Calculated properties

Formula & Space group & Theory & Remark & Maximum zone-center phonon frequency (no LO-TO splitting) [cm-1] \\
\hline
F1 N1 Pb1 Sn1 Sr6 & F$\bar{4}$3m & SevenNet-0 (machine-learned potential) & without LO-TO splitting & 314 \\